Calculations on one Kr atom in borophosphosilicate glass with three B and two P to 14 Si (modelled as Si28B6P4O75) (at one cell's lowest site, centred 2.98 Å from the nearest atom of the undisturbed glass, closest contact Kr to O 3.12 Å) with r2SCAN on r2SCAN+rVV10 geometries (remark: not checked against measurements; the glass is a bond-switching model) yield a solution energy (relative to the free gas, negative if bound) of 0.02 eV. Calculations on outward diffusion of O at the Si-terminated C54-TiSi2(111) surface (axes a < b < c, the most weakly bound atom of an adsorbed layer of 4.4 O atoms/nm² (3 per cell), with the others left on the surface, from its most stable site up to 2.15 Å deep to that on the surface) with BEEF-vdW + harmonic transition-state theory on rescaled rev-vdW-DF2 geometries and vibrations (remark: not checked against measurements; the clean surface is partly reconstructed; metastable, as a structure with a displaced host atom lies lower) yield a rate constant at 200 °C expressed as log₁₀(k/s⁻¹) of 11.8, a rate constant at 300 °C expressed as log₁₀(k/s⁻¹) of 12.0 and a rate constant at 400 °C expressed as log₁₀(k/s⁻¹) of 12.2.